Calculated properties

PET-MAD-S 1.6 (machine-learned potential) predicts that V7WMo4Pd4 (I4mm) has a bulk modulus B of 178 GPa.
PET-OMAD-S (machine-learned potential) predicts that ZrTiPd (P4/nmm) (remark: doubtful: it relaxed to a cell whose proportions differ from the given one's by over 8%) has a bulk modulus B of 127 GPa.